Simulation summary

The reaction SiH2(NEt2)2 → SiH2(NEt2)* + NEt2* (dissociative adsorption) on SiO2(0001) (α-quartz, bare, siloxane termination) (calculated in a cell of 1.44 square nanometers) was studied in HSE06-D3(BJ)//r2SCAN+rVV10 with a ωB97M-V cluster correction (remark: r2SCAN+rVV10 missed its lab check on barriers; may be largely strain; the saddle may be that of another motion), where its barrier height ΔE‡ referenced to the adsorbed reactant state equals 3.61 eV, its barrier height measured from the separated reactants equals 2.92 eV and its overall Ea (max. rise from any state to a later state) equals 3.61 eV.